Calculated properties

According to rev-vdW-DF2, the transfer of one chlorine atom from CoCl2* to the surface, leaving CoCl*, on Al/Co-terminated CoAl(110) with Co preadsorbed at an areal density of 17.6 nm⁻² (lateral cell area: 0.91 nm²) (remark: the barrier may be too high, as the path starts above the reactants' lowest state) has a cobalt-chlorine distance in the activated complex (bond being broken) of 2.59 angstrom, a modulus of the imaginary harmonic frequency of the transition structure on a rigid slab of 55 cm-1, a net adsorbate charge at the transition state from Bader analysis of -0.74 e and a ZPE correction to the forward barrier of -0.02 eV.